HSE06 hybrid DFT gives FeCu2SiSe4 in I-42m (remark: without scattering by spins) an a-axis lattice thermal conductivity at room temperature (BTE, HSE06) of 5.24 W/m-K, a b-axis lattice thermal conductivity at room temperature (HSE06, phonon BTE) of 5.24 W/m-K, a lattice thermal conductivity along the c axis at room temperature (BTE, HSE06) of 4.53 W/m-K, an average isotopically pure lattice thermal conductivity at room temperature (BTE, HSE06) of 5.06 W/m-K and a lattice thermal conductivity along the most conductive direction at room temperature from the Boltzmann transport equation with HSE06 of 5.24 W/m-K.